Compound; System; Theory; Remark; ΔBE(B 1s) vs. B bonded to 3 H in gas-phase BH3, after adding the work function Φ of the adsorbate-free surface [eV]
Ru(0001) surface with a 1/4 ML p(2×2) oxygen adlayer in hcp hollow sites; "B atom (in BH2; bonded to 2 H, and to O and 3 Ru of the surface) of reacted BH3 (split into BH2 (on O and Ru) and H (on Ru)), coverage 0.99 per nm²"; PBEsol ΔSCF on r2SCAN+rVV10 geometries; "not checked against measurements; other products may be lower"; -3.03